## Y6Mg2C (C2/m)
r²SCAN results
EFG Vzz (Mg): 0.23 ×10²¹ V/m²
Mg quadrupolar asymmetry parameter ηQ: 0.96
absolute value of the nuclear quadrupole coupling constant of magnesium: 1.12 MHz
highest-frequency Mg NQR line: 0.299 MHz
EFG Vzz (C): 0.08 ×10²¹ V/m²
C quadrupolar asymmetry parameter ηQ: 0.24

## monoclinic CaEuBr4 (P2/m, No. 10)
r2SCAN+rVV10 shifted to the HSE06 gap results
long-wavelength limit of the optical refractive index n∞: 1.74
electronic dielectric constant: 3.04
refractive index at 589 nm: 1.78
long-wavelength birefringence: 0.062
birefringence value (Δn) at λ = 589 nm: 0.078
V-number: 26

## La2Ag3InGa4 (P-4m2)
r²SCAN results
Ga 4p orbital occupancy per atom: 2.3
occupied Ga 4p band centre relative to EF: -2.55 eV

## tetragonal IrAg2Zn5 (I4/mmm, No. 139)
r²SCAN results
formation energy: -0.14 eV per atom

## Au4ZnGa (Cmc21)
r²SCAN results
ε2^inter(3 eV): 8.2
ε2^inter(5 eV): 4.4

## tetragonal Ca2IrPd3Sb4 (P-4m2, No. 115)
r²SCAN results
free-carrier plasma energy without interband screening: 3.94 eV
lowest of the three principal unscreened plasma energies: 2.93 eV
energy of the lowest-lying plasmon: 13.79 eV
negative of the ratio of the real to the imaginary part of the permittivity at 633 nm: 0.73
percentage of solar radiation absorbed by an opaque slab: 41 %
visible light transmittance of a 10 nm film: 50 %

## orthorhombic Cs2Na2ZrTe4 (C222, No. 21)
r2SCAN+rVV10 shifted to the HSE06 gap results
long-wavelength limit of the optical refractive index n∞: 2.16
electronic dielectric constant: 4.67
refractive index at 589 nm: 2.37
long-wavelength birefringence: 0.077
birefringence value (Δn) at λ = 589 nm: 0.119
direct absorption edge (α = 1 μm⁻¹): 2.74 eV

## TaCrPt14 (P4/mmm)
r²SCAN results
volume: 15.3 Å3/atom

## monoclinic Rb6Au2OBr2 (C2/m, No. 12)
r2SCAN+rVV10 results
calculated minimum vertical band gap in the presence of SOC: 1.51 eV

## monoclinic Na2Cu3(SeO3)4·4H2O (P21/c, No. 14)
r2SCAN+U results
O 2p orbital occupancy per atom: 5.0
O 2p-band center vs. VBM (occupied states): -3.01 eV

## C12H2AgBr2N4 (P-1)
r2SCAN+rVV10 results
mean net atomic charge of Ag from Bader analysis: 0.80 e
mean net atomic charge of C from Bader analysis: 0.35 e
mean net atomic charge of N from Bader analysis: -1.29 e
mean net atomic charge of H from Bader analysis: 0.09 e
mean net atomic charge of Br from Bader analysis: -0.02 e

## orthorhombic C8H8HgN4S2 (Fdd2, No. 43)
r2SCAN+rVV10 results
CBM effective mass: 2.30 m_e

## Sr2Nb2O7 (Cmc21)
r²SCAN results
hole eff. mass (a direction): 1.2 m_e
hole effective mass along the c axis: 7.0 m_e

## Nb3SiN (Cmcm)
r²SCAN results
EFG Vzz (Si): -1.11 ×10²¹ V/m²
Si quadrupolar asymmetry parameter ηQ: 0.67
EFG Vzz (N): -1.63 ×10²¹ V/m²
N quadrupolar asymmetry parameter ηQ: 0.65
absolute value of the nuclear quadrupole coupling constant of nitrogen: 0.803 MHz
highest-frequency N NQR line: 0.733 MHz

## orthorhombic SrMgSnSe4 (Fdd2, No. 43)
r2SCAN+rVV10 results
mean net atomic charge of Sr from Bader analysis: 1.56 e
mean net atomic charge of Mg from Bader analysis: 1.65 e
mean net atomic charge of Sn from Bader analysis: 1.28 e
mean net atomic charge of Se from Bader analysis: -1.12 e

## tetragonal La4Te7 (P-42m, No. 111)
r2SCAN+rVV10 results
real part of the relative permittivity at 633 nm: 8.5
ε2 at 633 nm: 2.7

## trigonal FrK2Sc(PO4)2 (P-3m1, No. 164)
r2SCAN shifted to the HSE06 gap results
RI at 589 nm (polarization ⊥ c): 1.69
refractive index n in the crystallographic c direction at λ = 589 nm: 1.68

## cubic Hf2TaN4 (Fd-3m, No. 227)
HSE results
calculated electronic band gap: 0.00 eV

## trigonal K2Bi2Al2O7 (P-3m1, No. 164)
HSE results
calculated electronic band gap: 4.50 eV

## La2YGaC (P4/mmm)
r²SCAN results
EFG Vzz (Ga): -1.35 ×10²¹ V/m²
Ga quadrupolar asymmetry parameter ηQ: 0.00
absolute value of the nuclear quadrupole coupling constant of gallium: 5.58 MHz
highest-frequency Ga NQR line: 2.79 MHz
EFG Vzz (C): 0.10 ×10²¹ V/m²
C quadrupolar asymmetry parameter ηQ: 0.00

## LaIr4In2Ge4 (I-42m)
r²SCAN results
EFG Vzz (La): 5.93 ×10²¹ V/m²
La quadrupolar asymmetry parameter ηQ: 0.00
absolute value of the nuclear quadrupole coupling constant of lanthanum: 29.5 MHz
highest-frequency La NQR line: 6.33 MHz
EFG Vzz (In): 22.5 ×10²¹ V/m²
In quadrupolar asymmetry parameter ηQ: 0.82

## orthorhombic CoSnS (Pmn21, No. 31)
r²SCAN results
compression modulus: 117 GPa

## orthorhombic SrMg2Ga6 (Immm, No. 71)
r²SCAN results
Sr-4d N(EF) per eV per Sr atom: 0.20
Ga-4s N(EF) per eV per Ga atom: 0.025
Ga-4p N(EF) per eV per Ga atom: 0.31

## tetragonal HfNbSi2As2 (P4mm, No. 99)
r²SCAN results
free-carrier plasma energy without interband screening: 3.70 eV
lowest of the three principal unscreened plasma energies: 2.09 eV
energy of the lowest-lying plasmon: 19.86 eV
percentage of solar radiation absorbed by an opaque slab: 50 %
visible light transmittance of a 10 nm film: 22 %
spectral width of the hyperbolic regime: 0.00 eV